crystal, symmetry, system, method, remark, result
vitreous InGaZnO4, -, "reaction Zn-O + NH3 → Zn-NH2 + H-O of one molecule with one Zn-O bond, at one 1.95 Å bond picked for a low transition state and for a low product, with the attacked Zn bonded to 4 O, and the leaving O to 2 Zn, 1 Ga and 1 In at angles of 90°, 104° and 157° to the bond", r2SCAN+rVV10, not checked against measurements; a learned potential made the glass; other bonds change too; the search is unsure in glasses with a metal, relative energy ΔE of the reactant complex (free gas + empty glass = 0) -0.87 eV
Si(110) surface with all other sites capped by H, -, "band of the Si-H stretch of SiH bonded to three Si (4 modes per cell) beside the reacting site before the step GeCl4(g) → GeCl3* + Cl* (at two bonded surface atoms (bare Si and bare Si)), 1.3 nm² surface cell", DFT-PBEsol, -, mean bond length ⟨r⟩ of the stretching bonds 1.509 Å
CoSi2, No. 225, "migration of the B interstitial, in its equilibrium configuration B kicks out a host Co atom and occupies its site", RPBE + harmonic transition-state theory on rescaled r2SCAN geometries and vibrations, "not checked against measurements; the lowest interstitial has a host atom off its site, which may take a high barrier to reach; in the undisturbed crystal it would dissolve less, bind to vacancies much more strongly and perhaps move faster; reaching this path from the most stable site may cost more", log10 of the diffusion coefficient in m²/s at 100 °C -34.2; log10 of the diffusion coefficient in m²/s at 400 °C -21.8; log10 of the diffusion coefficient in m²/s at 800 °C -16.0; activation energy for diffusion from the Arrhenius slope at 400 °C 2.07 eV; log10 of the diffusion pre-exponential factor D0 (m²/s) at 400 °C -6.3
clean C54 TiSi2(001) surface, -, "O atom (bonded to C and Ti; one of 2 alike) of intact adsorbed Ti(OiPr)4, surface coverage 0.64 nm⁻²", r2SCAN on r2SCAN+rVV10 geometries, "the thin slab distorts; the surface is metastable, as it has a lower form", "atoms-in-molecules (AIM) charge on O in the ground state -1.17 e; Q_Bader of O (final state, incl. core-hole charge) -0.72 e; number of electrons gained by the adsorbate on core-hole formation from Bader analysis, which overestimates the charge transfer 0.65"